orthorhombic As2O5, substitutional chlorine impurity at the oxygen site, site 4a: 0.21 0.22 0.25 by r²SCAN with HSE06 band edges => unpaired-spin count for q = +1 0.00, unpaired-spin count for q = 0 1, unpaired-spin count for q = -1 0.00
Au2O3 (space group Fdd2), interstitial Li by r²SCAN with HSE06 band edges (remark: further charges may be stable) => unpaired-spin count for q = +1 0.00, unpaired-spin count for q = 0 1